HSE06-D3(BJ)//r²SCAN+rVV10 gives the etch step (*Ge)(*GeF)(*Si)SiF + H(g) → (*GeF)(*Si)SiHF + *Ge• (H• breaking the Si-Ge back bond, from the Si side) on (2×1)-reconstructed Si<sub>0.5</sub>Ge<sub>0.5</sub>(100) surface with each dimer atom terminated by one fluorine atom (at a site with one Si that starts bonded to F at 1.59, Si at 2.35, Ge at 2.39 and Ge at 2.47 Å, whose 2.39 Å bond breaks, 1.22 nm² cell) (remark: its k-points omit Γ, so the gap may be too wide; one random arrangement of the alloy) a calculated E<sub>g</sub> of the thin slab before reaction, surface states included of 1.82 eV, a slab HOMO energy vs. vacuum before the reaction step of -7.36 eV, a vacuum-aligned LUMO level of the starting slab of -5.54 eV and a calculated E<sub>gap</sub> (thin slab, incl. surface states, products adsorbed) of 0.74 eV.
r²SCAN on r²SCAN+rVV10 geometries gives the reaction Si-O + H2S → Si-SH + H-O of one molecule with one Si-O bond in B/P co-doped amorphous silica (3 B and 2 P per 14 Si, Si<sub>28</sub>B<sub>6</sub>P<sub>4</sub>O<sub>75</sub> supercell) (local geometry of one site picked for a low-energy final state: 1.6 Å bond from the attacked Si (4 O ligands) to the leaving O (bound to 1 B and 1 Si, 140° apart)) (remark: the same calculation in r2SCAN+rVV10 missed its lab check on reaction energies; the glass is a bond-switching model) a ΔE<sub>rxn</sub> (vs. free molecule + empty glass, negative = favourable) of 0.40 eV.
rev-vdW-DF2 gives the reaction Si2Cl6* → 2 SiCl3* on Si-terminated TaSi2(10-12) precovered with 2.6 N(CH3)2 per nm² (1.53 nm² cell) (remark: this method missed its lab check on clean surfaces' barriers; a lower path, on which other bonds change too, may exist; only an estimate, as no saddle converged) a forward activation barrier from the adsorbed reactant of 1.36 eV, an apparent activation barrier, referenced to the gas-phase reactant of 0.67 eV and a transition-state energy relative to that on the clean surface, both referenced to the gas phase of 0.58 eV.
PBEsol on HSE06 geometries predicts that Y on the Al site paired with a vacancy on the Al sublattice in AlN (charge -2, spin 1/2, about Cs symmetry, nucleus: Al with 5 N at 1.86 to 2.23 Å, 1.86 Å from the atom with the most spin) has a ²⁷Al nuclear quadrupole coupling constant (NQCC) of 9.04 MHz and a net spin within the atom's Voronoi cell of -0.006 electrons.
r2SCAN gives NiSi<sub>2</sub> (space group Fm-3m) (fluorite structure, (001)[110] shear, other stress components relaxed) (remark: past the first instability in r2SCAN) a strain perpendicular to the slip plane at a shear strain of 31.5% of 3.0 %, a strain perpendicular to the slip plane at a shear strain of 35% of 3.2 %, a strain perpendicular to the slip plane at a shear strain of 38.5% of 3.4 % and a strain perpendicular to the slip plane at a shear strain of 39.4% of 3.6 %.
r²SCAN+rVV10 gives a Si atom (in C3H9Si; bonded to 3 C, and to O of the surface) of reacted SiMe3Cl (split into C3H9Si (on O) and Cl (on Zr)) on hydroxylated monoclinic ZrO2(001), with 7.5 bridging OH per nm² (coverage 0.93 per nm²) (remark: other products may be lower) a distance from Si to its nearest bonded C neighbour of 1.87 Å, a largest bonded Si–C distance of 1.88 Å, a Si–O bond length to the surface of 1.70 Å and a perpendicular height above the outermost heavy atom of the adsorbate-free substrate of 1.6 Å.
HSE06 predicts that Hf on the Sr site in Aurivillius-phase SrBi<sub>2</sub>Ta<sub>2</sub>O<sub>9</sub> (space group Cmc2<sub>1</sub>) (remark: a further charge may be stable) has a maximum stable charge state of 2 e and a lowest value of q among the stable charge states of 0.00 e.
RPBE//r²SCAN+rVV10 predicts that the etch step (*O)2SiF2 + HF(g) + NH3(g) → (*O)SiF3 + *OH + NH3(g) (HF breaking the Si-O back bond, with NH3 as the proton's relay; once the site has reacted with 1 HF) on a-SiO<sub>2</sub> (1.4 free OH nm⁻²) (at the Si atom initially bonded to two F (1.58, 1.58 Å) and two O (1.59, 1.61 Å), 1.59 Å bond cleaved, 1.45 nm² surface cell) (remark: r2SCAN+rVV10 missed its lab check on barriers; a barrierless path may exist; one patch of a glass that a learned potential made; one site of one small amorphous model; other bonds change too; the saddle may be that of another motion; the surface is metastable, as it has a lower form) has an activation energy E<sub>a</sub> with respect to the adsorbed reactant state of 0.73 eV and a transition-state energy minus the sum of the isolated reactant energies of -0.08 eV.
LAK on r²SCAN geometries gives an In atom (bonded to 6 O; 2.72 Å from the defect) at interstitial H (charge -1; as a hydroxyl; nearest metals Zn at 2.5 Å, Zn at 2.6 Å, In at 2.7 Å, In at 2.7 Å and In at 2.8 Å) in amorphous In-Zn oxide (In:Zn = 5:1) (remark: such values missed their lab check, which had only other elements; a learned potential made the glass; it may ionize in a larger cell; metals trap two of the electrons, and in HSE06 such forms are almost never as stable as charge +1) a C_Q(¹¹⁵In) of 142 MHz.
RPBE gives VSi<sub>2</sub> (space group P6<sub>2</sub>22) (C40-type structure, tensile axis [0001], uniaxial stress state) a tensile Cauchy stress σ at a strain of 15% of 31.8 GPa, a tensile Cauchy stress σ at a strain of 17.5% of 33.1 GPa, a tensile Cauchy stress σ at a strain of 20% of 33.5 GPa, a tensile Cauchy stress σ at a strain of 22.5% of 33.3 GPa and a tensile Cauchy stress σ at a strain of 25% of 32.5 GPa.
LDA on r²SCAN+rVV10 geometries predicts that an isolated slab with 6 metal-atom layers built from bulk P21/c Hf<sub>0.5</sub>Zr<sub>0.5</sub>O<sub>2</sub> in the (001) orientation (Hf and Zr in alternate planes, 2×1 cell, bare, doped with 2 Lu for Hf and 1 O vacancy per 53 Å² cell, dopants in the middle layers) (remark: not checked against measurements) has a ΔE<sub>sol</sub> for host + bixbyite Lu<sub>2</sub>O<sub>3</sub> → Lu-doped host + monoclinic HfO<sub>2</sub> of 0.489 eV per Lu.
HSE06 gives Gd on the Al site in InAl<sub>3</sub>As<sub>4</sub> (space group P-43m) (ordered alloy, chemical potentials referenced to the elemental phases) (remark: the guest's 4f shell is frozen; not checked against measurements) a formation energy ΔE<sub>f</sub> with the Fermi level at the center of the bandgap of -0.34 eV, a q minimizing the formation energy E<sub>f</sub>(q) at E<sub>F</sub> = E<sub>g</sub>/2 above the VBM of 0.00 e and a defect formation energy of the 0 charge state for E<sub>F</sub> at the valence band edge of -0.34 eV.